amorphous mixed oxide of indium, gallium and zinc in the atomic proportions 1:1:4, H atom (neighbours Ga at 1.60 Å (which has 3 O), In at 2.21 Å (5 O); nearest O at 2.56 and 2.66 Å) at an O vacancy holding one H (charge -1; as H on metal; the missing O was bonded to 1 In, 1 Ga and 1 Zn; nearest metals Ga at 2.0 Å, In at 2.1 Å, Zn at 2.4 Å, In at 3.2 Å and Zn at 3.5 Å) by LAK on r2SCAN geometries (remark: such values missed their lab check, which had only other elements; a learned potential made the glass; it may ionize in a larger cell; metals trap two of the electrons, and in HSE06 such forms are almost never as stable as charge +1) -> quadrupole coupling C_Q of ²H 0.064 MHz, field-gradient asymmetry η 0.32
glassy InGaZnO₄, H atom (neighbours Zn at 1.63 Å (which has 3 O), Ga at 1.73 Å (3 O); nearest O at 2.47 and 2.71 Å; H at 2.26 Å) at an O vacancy holding two H (charge 0; as two H on metals; the missing O was bonded to 2 Ga and 1 Zn; nearest metals Ga at 1.7 Å, Ga at 1.9 Å, Zn at 2.0 Å, Zn at 3.8 Å and In at 3.9 Å) by HSE06 on r2SCAN geometries (remark: such values missed their lab check, which had only other elements; a learned potential made the glass) -> quadrupole coupling C_Q of ²H 0.080 MHz, field-gradient asymmetry η 0.23
amorphous mixed oxide of indium, gallium and zinc in the atomic proportions 2:1:2, H atom (of a hydroxyl; nearest O at 0.981 and 1.81 Å; its O has Zn at 2.01 Å (which has 5 O), In at 2.25 Å (4 O)) at interstitial H (charge -1; as a hydroxyl; nearest metals Zn at 2.4 Å, Zn at 2.4 Å, Zn at 2.6 Å, In at 2.9 Å and In at 3.0 Å) by HSE06 on r2SCAN geometries (remark: such values missed their lab check, which had only other elements; a learned potential made the glass; it may ionize in a larger cell; metals trap two of the electrons, and in HSE06 such forms are almost never as stable as charge +1; includes a lasting rearrangement of the glass) -> quadrupole coupling C_Q of ²H 0.247 MHz, field-gradient asymmetry η 0.08
amorphous mixed oxide of indium, gallium and zinc in the atomic proportions 1:3:2, H atom (neighbours Ga at 1.53 Å (which has 3 O); nearest O at 2.53 and 2.70 Å) at an O vacancy holding one H (charge -1; as H on metal; the missing O was bonded to 3 Ga; nearest metals Ga at 1.6 Å, Ga at 1.8 Å, Ga at 2.1 Å, Ga at 3.4 Å and Ga at 3.6 Å) by LAK on r2SCAN geometries (remark: such values missed their lab check, which had only other elements; a learned potential made the glass; metals trap two of the electrons, and in HSE06 such forms are almost never as stable as charge +1) -> quadrupole coupling C_Q of ²H 0.088 MHz, field-gradient asymmetry η 0.03
amorphous mixed oxide of indium, gallium and zinc in the atomic proportions 1:2:1, H atom (neighbours In at 1.88 Å (which has 4 O), In at 2.08 Å (5 O); nearest O at 2.77 and 2.81 Å) at an O vacancy holding one H (charge +1; as H on metal; the missing O was bonded to 2 In and 1 Ga; nearest metals In at 2.0 Å, In at 2.1 Å, Ga at 3.0 Å, In at 3.3 Å and Zn at 3.3 Å) by LAK on r2SCAN geometries (remark: such values missed their lab check, which had only other elements; a learned potential made the glass) -> quadrupole coupling C_Q of ²H 0.062 MHz, field-gradient asymmetry η 0.10
a-In-Zn-O (cation ratio In:Zn = 1:1), H atom (of a hydroxyl; nearest O at 0.970 and 2.49 Å; its O has Zn at 2.04 Å (which has 4 O), Zn at 2.05 Å (4 O), In at 2.24 Å (6 O)) at interstitial H (charge +1; as a hydroxyl; nearest metals Zn at 2.5 Å, Zn at 2.5 Å, In at 2.8 Å, In at 2.9 Å and In at 3.1 Å) by r2SCAN (remark: such values missed their lab check, which had only other elements; a learned potential made the glass) -> quadrupole coupling C_Q of ²H 0.285 MHz, field-gradient asymmetry η 0.03
a-In-Ga-O (cation ratio In:Ga = 1:1), H atom (of a hydroxyl; nearest O at 0.992 and 1.68 Å; its O has Ga at 1.85 Å (which has 4 O), In at 2.14 Å (3 O)) at interstitial H (charge -1; as a hydroxyl; nearest metals Ga at 2.3 Å, In at 2.5 Å, In at 2.8 Å, In at 3.1 Å and In at 3.4 Å) by r2SCAN (remark: such values missed their lab check, which had only other elements; a learned potential made the glass; metals trap two of the electrons, and in HSE06 such forms are almost never as stable as charge +1; includes a lasting rearrangement of the glass) -> quadrupole coupling C_Q of ²H 0.207 MHz, field-gradient asymmetry η 0.15
amorphous In-Ga-Zn oxide (In:Ga:Zn = 2:1:1), H atom (neighbours Zn at 1.72 Å (which has 3 O), In at 2.14 Å (5 O), In at 2.36 Å (5 O), In at 2.44 Å (5 O); nearest O at 2.62 and 2.69 Å) at an O vacancy holding two H (charge +2; as one H on metal and a hydroxyl; the missing O was bonded to 3 In and 1 Zn; nearest metals Zn at 1.8 Å, In at 2.1 Å, In at 2.4 Å, In at 2.4 Å and Ga at 3.8 Å) by HSE06 on r2SCAN geometries (remark: such values missed their lab check, which had only other elements; a learned potential made the glass) -> quadrupole coupling C_Q of ²H 0.028 MHz, field-gradient asymmetry η 0.25
amorphous mixed oxide of indium, gallium and zinc in the atomic proportions 5:1:6, H atom (neighbours Zn at 1.69 Å (which has 3 O), In at 2.08 Å (4 O), In at 2.15 Å (4 O); nearest O at 2.64 and 2.70 Å) at an O vacancy holding one H (charge +1; as H on metal; the missing O was bonded to 2 In and 2 Zn; nearest metals Zn at 1.9 Å, In at 2.0 Å, In at 2.2 Å, Zn at 2.4 Å and Zn at 3.0 Å) by HSE06 on r2SCAN geometries (remark: such values missed their lab check, which had only other elements; a learned potential made the glass) -> quadrupole coupling C_Q of ²H 0.044 MHz, field-gradient asymmetry η 0.41
amorphous mixed oxide of indium, gallium and zinc in the atomic proportions 4:2:3, H atom (neighbours In at 1.77 Å (which has 5 O), In at 2.18 Å (4 O); nearest O at 2.38 and 2.45 Å) at interstitial H (charge -1; as H on metal; nearest metals In at 1.8 Å, In at 2.2 Å, Zn at 2.4 Å, In at 2.5 Å and In at 3.1 Å) by r2SCAN (remark: such values missed their lab check, which had only other elements; a learned potential made the glass; usually not the lowest form at this charge) -> quadrupole coupling C_Q of ²H 0.046 MHz, field-gradient asymmetry η 0.39
amorphous In-Ga-Zn oxide (In:Ga:Zn = 4:1:1), H atom (neighbours Ga at 1.58 Å (which has 3 O); nearest O at 2.65 and 2.72 Å) at an O vacancy holding one H (charge +1; as H on metal; the missing O was bonded to 1 In and 2 Ga; nearest metals Ga at 1.8 Å, In at 2.3 Å, Ga at 2.7 Å, In at 3.6 Å and In at 3.6 Å) by LAK on r2SCAN geometries (remark: such values missed their lab check, which had only other elements; a learned potential made the glass) -> quadrupole coupling C_Q of ²H 0.072 MHz, field-gradient asymmetry η 0.13
amorphous mixed oxide of indium, gallium and zinc in the atomic proportions 2:2:1, H atom (of a hydroxyl; nearest O at 0.972 and 2.03 Å; its O has Ga at 1.88 Å (which has 4 O), In at 2.13 Å (5 O)) at interstitial H (charge -1; as a hydroxyl; nearest metals Ga at 2.3 Å, In at 2.7 Å, Ga at 2.9 Å, In at 2.9 Å and Ga at 2.9 Å) by r2SCAN (remark: such values missed their lab check, which had only other elements; a learned potential made the glass; metals trap two of the electrons, and in HSE06 such forms are almost never as stable as charge +1) -> quadrupole coupling C_Q of ²H 0.278 MHz, field-gradient asymmetry η 0.08
glassy Ga₂O₃, H atom (neighbours Ga at 1.62 Å (which has 4 O), Ga at 1.83 Å (4 O); nearest O at 2.58 and 2.58 Å) at an O vacancy holding two H (charge 0; as two H on metals; the missing O was bonded to 3 Ga; nearest metals Ga at 1.8 Å, Ga at 1.8 Å, Ga at 2.5 Å, Ga at 3.1 Å and Ga at 3.5 Å) by LAK on r2SCAN geometries (remark: such values missed their lab check, which had only other elements; a learned potential made the glass) -> quadrupole coupling C_Q of ²H 0.090 MHz, field-gradient asymmetry η 0.15
a-In-Zn-O (cation ratio In:Zn = 2:1), H atom (neighbours In at 1.81 Å (which has 5 O), In at 2.02 Å (5 O); nearest O at 2.40 and 2.48 Å) at an O vacancy holding two H (charge 0; as two H on metals; the missing O was bonded to 4 In; nearest metals In at 2.1 Å, In at 2.2 Å, In at 2.7 Å, In at 3.0 Å and In at 3.5 Å) by LAK on r2SCAN geometries (remark: such values missed their lab check, which had only other elements; a learned potential made the glass; the structure isn't a minimum in HSE06) -> quadrupole coupling C_Q of ²H 0.048 MHz, field-gradient asymmetry η 0.41
a-In-Ga-O (cation ratio In:Ga = 3:1), H atom (neighbours In at 1.77 Å (which has 5 O), In at 2.18 Å (5 O); nearest O at 2.21 and 2.58 Å) at interstitial H (charge -1; as H on metal; nearest metals In at 1.8 Å, In at 2.2 Å, In at 2.5 Å, In at 3.0 Å and In at 3.1 Å) by r2SCAN (remark: such values missed their lab check, which had only other elements; a learned potential made the glass; usually not the lowest form at this charge) -> quadrupole coupling C_Q of ²H 0.045 MHz, field-gradient asymmetry η 0.29
amorphous In-Zn oxide (In:Zn = 1:2), H atom (of a hydroxyl; nearest O at 0.980 and 1.80 Å; its O has In at 2.09 Å (which has 5 O), In at 2.17 Å (6 O)) at interstitial H (charge +1; as a hydroxyl; nearest metals Zn at 2.3 Å, In at 2.6 Å, In at 2.8 Å, In at 2.9 Å and Zn at 3.2 Å) by HSE06 on r2SCAN geometries (remark: such values missed their lab check, which had only other elements; a learned potential made the glass) -> quadrupole coupling C_Q of ²H 0.244 MHz, field-gradient asymmetry η 0.10
amorphous In-Ga-Zn oxide (In:Ga:Zn = 5:1:3), H atom (of a hydroxyl; nearest O at 0.988 and 1.76 Å; its O has In at 2.25 Å (which has 6 O), In at 2.33 Å (5 O), In at 2.42 Å (6 O)) at interstitial H (charge -1; as a hydroxyl; nearest metals Zn at 2.6 Å, In at 2.8 Å, In at 2.9 Å, In at 3.1 Å and In at 3.1 Å) by r2SCAN (remark: such values missed their lab check, which had only other elements; a learned potential made the glass; metals trap two of the electrons, and in HSE06 such forms are almost never as stable as charge +1; includes a lasting rearrangement of the glass) -> quadrupole coupling C_Q of ²H 0.223 MHz, field-gradient asymmetry η 0.04
amorphous mixed oxide of indium, gallium and zinc in the atomic proportions 3:1:2, H atom (neighbours Ga at 1.58 Å (which has 3 O), In at 2.24 Å (5 O); nearest O at 2.64 and 2.64 Å) at interstitial H (charge -1; as H on metal; nearest metals Ga at 1.6 Å, In at 2.2 Å, Zn at 3.2 Å, Zn at 3.3 Å and Zn at 3.3 Å) by LAK on r2SCAN geometries (remark: such values missed their lab check, which had only other elements; a learned potential made the glass; usually not the lowest form at this charge) -> quadrupole coupling C_Q of ²H 0.082 MHz, field-gradient asymmetry η 0.11
amorphous In-Ga-Zn oxide (In:Ga:Zn = 3:1:1), H atom (of a hydroxyl; nearest O at 0.972 and 2.05 Å; its O has In at 2.18 Å (which has 6 O), In at 2.30 Å (6 O), In at 2.42 Å (5 O)) at interstitial H (charge -1; as a hydroxyl; nearest metals In at 2.7 Å, In at 2.8 Å, In at 2.9 Å, In at 3.0 Å and Zn at 3.1 Å) by LAK on r2SCAN geometries (remark: such values missed their lab check, which had only other elements; a learned potential made the glass; metals trap two of the electrons, and in HSE06 such forms are almost never as stable as charge +1; includes a lasting rearrangement of the glass) -> quadrupole coupling C_Q of ²H 0.274 MHz, field-gradient asymmetry η 0.03